Be<sub>7</sub>H<sub>4</sub>Te<sub>5</sub> (space group P3) was studied in r2SCAN+rVV10, where its energy of formation equals -0.31 eV per atom.
Within r2SCAN+rVV10, SnYLaBaOS (space group P4/nmm) is found to have an energy of formation of -2.19 eV per atom.
intermetallic Na<sub>3</sub>CoPt<sub>2</sub>Sn<sub>3</sub> (space group P-62m) was studied in r2SCAN+rVV10, where its energy of formation equals -0.19 eV per atom.
Within r2SCAN meta-GGA, titanium vanadium osmium silicide (Ti<sub>7</sub>V<sub>2</sub>Os<sub>8</sub>Si<sub>2</sub>) (space group I4/mmm) is found to have an energy of formation of -0.68 eV per atom.